First-principles data

Formula & Symmetry & Theory & Shear modulus [GPa] & Young's modulus [GPa] & measured \\
\hline
BaBS$_{3}$ & P1 & r2SCAN+rVV10 & 13 & 34 & - \\
Y2Pt2O7 & Fd-3m & DFT-r2SCAN & 103 & 266 & - \\
LiAl$_{2}$AsS$_{2}$ & I$\bar{4}$m2 & DFT-r2SCAN & 30 & 77 & - \\
K2NiF4-type Sr$_{2}$MoO$_{4}$ & - & DFT-r2SCAN & 76 & 193 & - \\
thorium tetraboride & P4/mbm & DFT-r2SCAN & 187 & 430 & Young's modulus = 148 GPa (ThB4 type) \\
AgRh2Ir3Sb4Se8 & P-3 & r2SCAN+rVV10 & 68 & 172 & - \\
ThMn3CoP12 & R-3 & DFT-r2SCAN & 126 & 297 & - \\
Pt$_{6}$InSn & P4/mmm & DFT-PBEsol & 77 & 209 & - \\
K2TiOS2 & P21/c & r2SCAN+rVV10 & 12.7 & 33 & - \\
GaGe$_{4}$As & P3m1 & DFT-r2SCAN & 52 & 125 & - \\
Cm$_{7}$Mo$_{7}$O$_{30}$ & R$\bar{3}$ & r2SCAN+U & 59 & 154 & - \\
Ga3GeCN3 & Pmn21 & DFT-r2SCAN & 122 & 301 & - \\
MgGa$_{2}$GeN$_{4}$ & I$\bar{4}$2m & DFT-r2SCAN & 101 & 254 & - \\
Be4TeS3 & I-42m & r2SCAN+rVV10 & 61 & 148 & - \\
InSbTe3 & R3m & DFT-r2SCAN & 9 & 22 & - \\
Nb$_{6}$SnBi & Pm$\bar{3}$ & DFT-r2SCAN & 53 & 144 & - \\
Li$_{3}$Pd$_{2}$Tl$_{4}$ & P$\bar{3}$m1 & DFT-r2SCAN & 17 & 46 & - \\
FeCoNi2 & P4/mmm & DFT-r2SCAN & 88 & 230 & - \\
Ta$_{4}$W$_{3}$ & P6/mmm & DFT-r2SCAN & 84 & 225 & - \\
Ga3Al3O8 & Cm & DFT-r2SCAN & 62 & 156 & - \\
SrBiFeTiO6 & Pc & DFT-r2SCAN & 50 & 130 & - \\
Li$_{2}$CrVO$_{4}$ & P2/m & r2SCAN+U & 84 & 209 & - \\
Hf$_{4}$ZrN$_{6}$ & Cmcm & DFT-r2SCAN & 127 & 325 & - \\
NiGe$_{2}$O$_{5}$ & R3 & r2SCAN+U & 66 & 173 & - \\